DFT results

We ran PET-MAD-S 1.6 (machine-learned potential) on Ga3AlP3Sb (Amm2) and found that its heat of formation is -0.40 eV per atom.
When tricobalt tetraoxide (Fd-3m) is calculated with LDA (remark: doubtful: it includes the strain energy of another functional's geometry), the heat of formation is -1.31 eV per atom. When Co3O4 (Fd-3m) is measured, the formation enthalpy is -905.6 kJ/mol, or -1.341 eV/atom (298 K).
We ran PBE+U on La2Tm2NiO7 (C2/m) and found that its heat of formation is -3.42 eV per atom.
We ran MACE-MPA-0 (machine-learned potential) on rhombohedral BiAlO3 (initial structure: P1) and found that its heat of formation is -2.23 eV per atom.
We ran rev-vdW-DF2 on In2SeS (P-6m2) and found that its heat of formation is -0.54 eV per atom.
When Hf2N2O (Cc) is calculated with WC (remark: doubtful: it includes the strain energy of another functional's geometry), the heat of formation is -2.21 eV per atom.
We ran r²SCAN on PbC5 (P3m1) and found that its heat of formation is 1.37 eV per atom.
We ran PW91 on Cd2Zn3Te5 (R3m) (remark: doubtful: it includes the strain energy of another functional's geometry) and found that its heat of formation is -0.45 eV per atom.
When Hf4ZrSe10 (P-3m1) is calculated with LDA (remark: doubtful: it includes the strain energy of another functional's geometry), the heat of formation is -1.33 eV per atom.
When HgZnS2 (P6_3mc) is calculated with r²SCAN, the heat of formation is -0.57 eV per atom.
We ran PBEsol on Cu5Co3 (Im-3m) and found that its heat of formation is 0.25 eV per atom.
We ran TPSS on SnWO5 (I4mm) (remark: doubtful: it includes the strain energy of another functional's geometry) and found that its heat of formation is -1.71 eV per atom.
When In5AlN6 (P3m1) is calculated with PET-MAD-S 1.6 (machine-learned potential), the heat of formation is -0.31 eV per atom.
When Cd4ZnHgSe2Te4 (P3m1) is calculated with PET-OMAD-S (machine-learned potential), the heat of formation is -0.37 eV per atom.
When B2 CoFe is calculated with PBEsol, the heat of formation is -0.03 eV per atom.
We ran BLYP on HfMoCN (R3m) and found that its heat of formation is -0.76 eV per atom.